Computed values

- Hf3Zr5C4S2O2 (space group Pm): SCAN+rVV10 density of states within about 0.4 eV of the Fermi level 0.265 states/eV per atom
- La2BiTe (space group Cmme): DFT (r2SCAN) density of states within about 0.4 eV of the Fermi level 0.520 states/eV per atom, shear modulus (Hill average) 28.74 GPa, Young's modulus (Hill average) 73.24 GPa, Poisson's ratio (Hill average) 0.274, longitudinal speed of sound in a polycrystal 3.592 km/s, transverse speed of sound in a polycrystal 2.003 km/s
- BaSrMn4O8 (space group P-31m): DFT (PBEsol) density of states within about 0.4 eV of the Fermi level 0.417 states/eV per atom, spin polarisation near the Fermi level 80.97 %, largest spin moment on one atom 3.514 μB
- Fe7Co9 (space group I4/mmm): DFT (PBEsol) (remark: doubtful) density of states within about 0.4 eV of the Fermi level 1.532 states/eV per atom, spin polarisation near the Fermi level 10.23 %, largest spin moment on one atom 2.113 μB
- La2IrIn8 (space group P4/mmm), [110] axis strained by +2%, remaining dimensions unchanged: DFT (r2SCAN) density of states within about 0.4 eV of the Fermi level 0.390 states/eV per atom, energy relative to the unstrained cell 3.546 meV/atom, uniaxial stress, positive in tension 2.132 GPa
- Mo3VS8 (space group P-6m2), -1.5% biaxial strain parallel to (0001): rev-vdW-DF2+SOC density of states within about 0.4 eV of the Fermi level 0.201 states/eV per atom, largest spin moment on one atom 0.526 μB, largest orbital moment on one atom, in size 0.003 μB
- Ni5Cu4Ge2Sb (space group P3m1): DFT (PBEsol) (remark: doubtful: the cells may differ in a second way, such as a distortion that only some of them made, so their differences needn't come from the stated change) density of states within about 0.4 eV of the Fermi level 0.499 states/eV per atom
- W3ZrS6Te2 (space group Imm2), -1% uniaxial strain along [001]: rVV10 density of states within about 0.4 eV of the Fermi level 0.447 states/eV per atom, energy relative to the unstrained cell 1.031 meV/atom, uniaxial stress, positive in tension -1.496 GPa